First-principles data

DFT-r2SCAN gives the (001) surface of orthorhombic B4 Mg1 (Pnma) (3.7 Å thick) a work function of 4.00 eV.
DFT-r2SCAN gives the (11-20) surface of rhombohedral As1 F6 In1 (R-3) (11.4 Å thick) an ionization potential of 7.88 eV.